| formula | symmetry | case | expt. | functional | computed band gap [eV] |
|---|---|---|---|---|---|
| 51R-SiC | - | uniaxial strain ε = +1.2% along [0001] | unstrained SiC (3C): band gap = 2.3 eV (indirect; same value listed for 0 K and room temperature) | GFN1-xTB (tight binding) | 2.2 |
| TaW<sub>3</sub>SSe<sub>7</sub> | P3m1 | uniaxial strain ε = -1.5% along [11-20] | - | HSE06+D3(BJ) | 0.0 |
| MgZn<sub>5</sub>Se<sub>2</sub>Te<sub>4</sub> | P3m1 | uniaxial strain ε = +2.25% along [1-100] | - | M06-SX | 1.7 |
| titanium indium nitride (Ti<sub>3</sub>InN) | Pm-3m | uniaxial strain ε = -0.8% along [001] | - | DFT (r2SCAN) | 0.0 |